First-principles data

## Al₇PSb₆ [I-4m2, #119]
PET-OMat-S (machine-learned potential) results
lowest q = 0 optical phonon frequency ν_opt (minus sign if imaginary): 42.10 cm^-1

## Ti₈LiPdZn₂ [I4/mmm, #139]
DFT-PBEsol results
lowest q = 0 optical phonon frequency ν_opt (minus sign if imaginary): 67.67 cm^-1

## Ta₃Pd [Pm-3n, #223]
SevenNet-0 (machine-learned potential) results
lowest q = 0 optical phonon frequency ν_opt (minus sign if imaginary): 80.15 cm^-1

## CdH₂F₄ [Fddd, #70]
PET-MAD-S 1.6 (machine-learned potential) results
lowest q = 0 optical phonon frequency ν_opt (minus sign if imaginary): 33.21 cm^-1

## C4H5BrIN3 [P-1]
rVV10 results
lowest q = 0 optical phonon frequency ν_opt (minus sign if imaginary): 40.02 cm^-1

## Cd₃Zn₂STe₄ [Cm, #8]
PET-OMat-S (machine-learned potential) results
lowest q = 0 optical phonon frequency ν_opt (minus sign if imaginary): 31.67 cm^-1

## TlGeS₃ [P-31m, #162]
PET-OMAD-S+D3(BJ) (machine-learned potential) results
lowest q = 0 optical phonon frequency ν_opt (minus sign if imaginary): 17.86 cm^-1

## KF₅ [I4₁/amd, #141]
PET-MAD-S 1.6 (machine-learned potential) results
remark: doubtful: it relaxed to a cell whose proportions differ from the given one's by over 8%
lowest q = 0 optical phonon frequency ν_opt (minus sign if imaginary): -318.1 cm^-1

## InGaAlSb₃ [Cm, #8], uniaxial strain ε = +3% along [001]
DFT (r2SCAN) results
lowest q = 0 optical phonon frequency ν_opt (minus sign if imaginary): 49.78 cm^-1

## Co2Al3 [P-3m1]
DFT-PBEsol results
lowest q = 0 optical phonon frequency ν_opt (minus sign if imaginary): 203.5 cm^-1

## SrPdF6 [R-3]
SevenNet-l3i5 (machine-learned potential) results
lowest q = 0 optical phonon frequency ν_opt (minus sign if imaginary): 92.92 cm^-1

## LiTaF6 [P42/mcm]
hybrid DFT (HSE06) results
lowest q = 0 optical phonon frequency ν_opt (minus sign if imaginary): -158.9 cm^-1

## Sr₃PtAl₂InSi₂ [Amm2, #38]
PET-OMAD-S (machine-learned potential) results
lowest q = 0 optical phonon frequency ν_opt (minus sign if imaginary): 85.05 cm^-1

## Ni₄RhAl₅ [P4/mmm, #123]
PET-OMat-S (machine-learned potential) results
lowest q = 0 optical phonon frequency ν_opt (minus sign if imaginary): 86.95 cm^-1

## Ni₃Ag₃Sn₂ [P4mm, #99]
PET-OMat-S (machine-learned potential) results
remark: doubtful: it relaxed to a cell whose proportions differ from the given one's by over 8%
lowest q = 0 optical phonon frequency ν_opt (minus sign if imaginary): 56.09 cm^-1

## Cu₂Ga₂SiGeSe₈ [C2, #5]
SevenNet-0+D3(BJ) (machine-learned potential) results
lowest q = 0 optical phonon frequency ν_opt (minus sign if imaginary): 46.38 cm^-1